Simulation summary

formula & space group & case & method & remark & result & experiment \\
\hline
Sr$_2$TiOsO$_6$ & Fm$\bar{3}$m & - & HISS & - & density of electronic states g(E) within roughly 0.2 eV on either side of the Fermi level 0.464 states/eV per atom & - \\
In$_2$Al$_3$N$_3$P$_2$ & R3m & +3% [0001] uniaxial strain, lateral dimensions fixed & DFT-r2SCAN & - & density of electronic states g(E) within roughly 0.2 eV on either side of the Fermi level 0.069 states/eV per atom; E$_{strained}$ − E$_{unstrained}$ 11.44 meV per atom; axial stress under uniaxial loading (tensile positive) 7.690 GPa & - \\
CoPdAs & F$\bar{4}$3m & - & DFT-HSE06 & - & density of electronic states g(E) within roughly 0.2 eV on either side of the Fermi level 0.397 states/eV per atom; mean magnitude of the group velocity on the Fermi surface 4.281 10⁵ m/s & - \\
TiMoRu2 & P4/mmm & -1.6% biaxial strain in the (100) plane & AM05 & doubtful: the average over energy may be far from the value at the Fermi level itself, and can even change the other way & density of electronic states g(E) within roughly 0.2 eV on either side of the Fermi level 0.762 states/eV per atom & - \\
Ti$_4$C$_2$AsSe & P$\bar{6}$m2 & - & DFT (LDA) & - & density of electronic states g(E) within roughly 0.2 eV on either side of the Fermi level 0.459 states/eV per atom & - \\
WFe3Ni4 & I4/mmm & - & DFT-PBEsol & - & density of electronic states g(E) within roughly 0.2 eV on either side of the Fermi level 0.966 states/eV per atom; spin polarisation of the electronic states near the Fermi level -26.03 %; maximum site-projected spin moment 2.531 μ_B & - \\
beta-MoB & Cmcm & -0.8% uniaxial strain along [010] & DFT-HSE06 & doubtful: the k-mesh, or the interpolation on it, may be too coarse & density of electronic states g(E) within roughly 0.2 eV on either side of the Fermi level 0.335 states/eV per atom; mean magnitude of the group velocity on the Fermi surface 7.386 10⁵ m/s & - \\
BaPd$_3$Ge & Imma & - & DFT-PBEsol & - & density of electronic states g(E) within roughly 0.2 eV on either side of the Fermi level 0.442 states/eV per atom; Hill-averaged shear modulus G$_H$ 29.24 GPa; VRH-averaged elastic modulus E 78.97 GPa; Hill-averaged Poisson ratio 0.350; speed of sound (longitudinal, polycrystalline) 3.911 km s⁻¹; polycrystalline shear wave velocity 1.877 km s⁻¹ & - \\
NiCuPt & Imma & P = 4.5 GPa & DFT (LDA) & - & density of electronic states g(E) within roughly 0.2 eV on either side of the Fermi level 1.353 states/eV per atom; spin polarisation of the electronic states near the Fermi level -40.60 %; maximum site-projected spin moment 0.371 μ_B & - \\
NbWMo$_2$Rh$_2$ & Imm2 & - & TM & - & density of electronic states g(E) within roughly 0.2 eV on either side of the Fermi level 0.884 states/eV per atom & - \\
BaPdBi$_2$ & Cmcm & - & DFT-PBEsol & - & density of electronic states g(E) within roughly 0.2 eV on either side of the Fermi level 0.347 states/eV per atom; Hill-averaged shear modulus G$_H$ 20.20 GPa; VRH-averaged elastic modulus E 54.00 GPa; Hill-averaged Poisson ratio 0.337; speed of sound (longitudinal, polycrystalline) 2.994 km s⁻¹; polycrystalline shear wave velocity 1.486 km s⁻¹ & - \\
WMn$_2$Zn & P4/mmm & - & WC & - & density of electronic states g(E) within roughly 0.2 eV on either side of the Fermi level 0.898 states/eV per atom; mean magnitude of the group velocity on the Fermi surface 1.609 10⁵ m/s; spin polarisation of the electronic states near the Fermi level -71.10 %; maximum site-projected spin moment 1.056 μ_B & - \\
Mo$_8$Cr & I4/mmm & - & BEEF-vdW & - & density of electronic states g(E) within roughly 0.2 eV on either side of the Fermi level 0.657 states/eV per atom & - \\
Mo$_2$VSi$_2$ & P4/mbm & in the Ti$_2$VSi$_2$ lattice & DFT-r2SCAN & - & density of electronic states g(E) within roughly 0.2 eV on either side of the Fermi level 0.799 states/eV per atom & - \\
Mn3Si & Pm-3n & - & DFT-r2SCAN & - & density of electronic states g(E) within roughly 0.2 eV on either side of the Fermi level 0.888 states/eV per atom; spin polarisation of the electronic states near the Fermi level 56.50 %; maximum site-projected spin moment 1.784 μ_B & Mn3Si (DO3, Fm-3m): ordered moment 1.72 μB (for Mn, B site) \\
Sn4GeSiC2 & Pm & at 4 GPa & DFT-PBEsol & - & density of electronic states g(E) within roughly 0.2 eV on either side of the Fermi level 0.245 states/eV per atom & - \\